crystal	case	theory	remark	result
GeSe2 (amorphous)	reaction Ge-Se + NH3 → Ge-NH2 + H-Se of one molecule with one Ge-Se bond, typical-bond average, N = 3	r²SCAN+rVV10	this method missed its lab check on reaction energies; a learned potential made the glass	E(product) − E(empty glass) − E(free molecule) 0.82 eV
decomposition of surface-bound N2H4 to surface-bound NH2NH and H on Mo(321) with 2.7 coadsorbed CH2CHCH2 per nm²	lateral cell area: 1.11 nm²	rev-vdW-DF2	not checked against measurements; the layer rearranges into a higher form than its reference, and a lower one may exist	energy of reaction with all species adsorbed separately -0.98 eV
the reaction SiH2I2* → SiH2I* + I* on Si-terminated IrSi(011) (axes b < a < c) precovered with 5.1 F per nm²	1.57 nm² cell	rev-vdW-DF2	not checked against measurements; it may split as it lands; a bond is so stretched that an adsorbate may be little more than its pieces; an adsorbed state may be short-lived	energy of reaction with all species adsorbed separately -1.97 eV
tmeda* dissociating to CH3N(CH3)CH2CHN(CH3)CH3* + H* on CoSi2(110) (Co/Si-terminated)	tmeda: tetramethylethylenediamine	rev-vdW-DF2	not checked against measurements	energy of reaction with all species adsorbed separately -0.32 eV